Q: What does DFT (LDA) give for the (001) facet of NbYO4 in P2/c, no. 13 (10.6 Å thick layer)?
A: The calculated energy band gap is 3.40 eV.
Experimentally, bulk NbYO4 (C2/c) has a band gap of 4.1 eV.

Task: estimate the DFT (PBEsol) result for CrVSe2 in P-3m1, no. 164 (remark: not the ground state).
Answer: calculated energy band gap 0.00 eV